O9 Sr3 Ti2 Zr1 [Cmmm, No. 65], (001)-plane biaxial strain: -2.25% by LDA → calculated electronic band gap 2.11 eV
Cd3ZnTe2Se2 [Pm], -2.25% biaxial strain in the (001) plane, other dimensions held by PBE+D4 → harmonic mean of the directional hole effective masses 0.181 m₀
Al1 As7 Ga6 [R3m, No. 160] by GGA-PBEsol → atomic volume 22.7 Å3/atom
ordered Ga0.5Al0.5N [P3m1, No. 156], (11-20)-plane biaxial strain: +1.5% by HSE06@PBE → calculated Eg (direct) 3.680 eV
tungsten semicarbide (W2C) [Pbcn, No. 60] by r²SCAN+SOC → atomic volume 12.4 Å3/atom
Zn2AsBr [R3m] by LDA (remark: without LO-TO splitting) → maximum zone-center phonon frequency (no LO-TO splitting) 270 cm^-1
As1 Fe1 Mo1 P1 [P3m1, No. 156] by GGA-PBEsol → DOS at the Fermi level 0.654 states/eV per atom, mean carrier speed at the Fermi energy 2.830 10⁵ m/s
rubidium azide (RbN3) [P4/mmm, No. 123] by GGA-PBEsol → second-order elastic constant C13 11.26 GPa, second-order elastic constant C33 70.80 GPa, second-order elastic constant C44 1.29 GPa, Poisson's ratio (Voigt–Reuss–Hill average) 0.366
2H-Si0.5Ge0.5 by vdW-DF-cx → minimum optical phonon frequency ω_min at the Γ point (imaginary modes negative) 63.78 cm^-1
Mo1 N3 Ta1 W1 [R3, No. 146], (0001)-plane biaxial strain: +3% by PET-MAD-S 1.6 (machine-learned potential) → atomic volume 10.8 Å3/atom
O5 Ru1 W1 [P4/nmm, No. 129] by r²SCAN (remark: doubtful: it includes the strain energy of another functional's geometry) → energy relative to the ordered I4mm structure -44.30 meV atom⁻¹
Cu1 F1 Mg1 N1 [P3m1, No. 156] by r²SCAN → calculated electronic band gap 0.00 eV